DFT results

Task: estimate the DFT (PBEsol) result for triclinic Cr10ReW (No. 2) (+1% biaxial strain in the (001) plane).
Answer: average DOS within approximately ±0.4 eV of the Fermi level 0.890 states/eV per atom, E(ε) − E(0) 3.834 meV atom⁻¹ and mean in-plane stress σ_∥ (positive = tensile) 4.994 GPa

Q: What does DFT-LDA give for orthorhombic C4Ge4PbSi6Sn (No. 38)?
A: The average DOS within approximately ±0.4 eV of the Fermi level is 0.245 states/eV per atom.

Q: What does LDA (VWN) give for B19 TiPd (Pmma) (+1% uniaxial strain along [001])?
A: The average DOS within approximately ±0.2 eV of the Fermi level is 1.179 states/eV per atom and the avg. Fermi velocity v_F is 2.920 10⁵ m/s.

Q: What does r2SCAN+D3(BJ) give for orthorhombic AgO7S2Ta (No. 63)?
A: The strong-absorption onset (α = 10 μm⁻¹) is 4.176 eV, the power reflection coefficient at 589 nm is 12.51 %, the RI at 589 nm is 2.094, the imaginary refractive index (589 nm) is 0.000, the RI at 193 nm is 1.885 and the imaginary refractive index (193 nm) is 1.083.

Q: What does PET-OMAD-S+D3(BJ) (machine-learned potential) give for hexagonal indium selenide bromide (No. 186)?
A: The formation enthalpy is -0.75 eV atom⁻¹.

Task: estimate the r2SCAN meta-GGA result for rhombohedral AlTe6Y3 (No. 148).
Answer: calculated band gap 0.78 eV

Task: estimate the evGW0@PBEsol result for Ag4In4Se5S3 (P1).
Answer: calculated E_g^dir 0.866 eV

Task: estimate the HSE06 hybrid DFT result for hexagonal RuSc6Se2 (No. 189).
Answer: average DOS within approximately ±0.2 eV of the Fermi level 0.554 states/eV per atom

Task: estimate the r2SCAN meta-GGA result for tetragonal CaSnTe2 (No. 123).
Answer: bulk modulus B 42 GPa

Task: estimate the mBEEF result for orthorhombic CuNiPTe2 (No. 36) (on the lattice of PtCuPTe2).
Answer: average DOS within approximately ±0.2 eV of the Fermi level 0.453 states/eV per atom

Q: What does MS1 give for cubic HfIr6Ti (No. 225)?
A: The average DOS within approximately ±0.2 eV of the Fermi level is 0.719 states/eV per atom.

Q: What does DFT (PBEsol) give for cubic Fe13Ge3 (No. 221) (+3% uniaxial strain along [111])?
A: The mean atomic volume is 11.3 Å³/atom.

In the lab, O5PRbTi (Pna21) at ambient pressure shows a refractive index of 1.811 (single crystal, at 577 nm, middle principal value, 298 K).
Q: What does DFT (PBEsol) give for KTP-type O5PRbTi (at 10 GPa)?
A: The lowest zone-centre optic mode frequency (negative when imaginary) is 38.73 1/cm, the mean electronic dielectric constant ε_∞ is 3.869 and the mean long-wavelength refractive index is 1.967.

Q: What does HSE06 hybrid DFT give for monoclinic HfLa6Sc2 (No. 12) (C2/m order with 67% unlike pairs) (remark: doubtful: it includes the strain energy of another functional's geometry)?
A: The energy per atom referenced to the Immm atomic arrangement is 3.362 meV atom⁻¹.

Task: estimate the vdW-DF result for orthorhombic Co2S (No. 63).
Answer: average DOS within approximately ±0.2 eV of the Fermi level 0.953 states/eV per atom

Q: What does r2SCAN meta-GGA give for SnGeSe2 (C2/m) (+2% uniaxial strain along [0001], other dimensions held)?
A: The average nearest-neighbour interatomic distance is 2.894 Å, the min. Sn–1NN distance is 2.999 Å and the maximum first-shell Sn–neighbour separation r_max is 3.001 Å.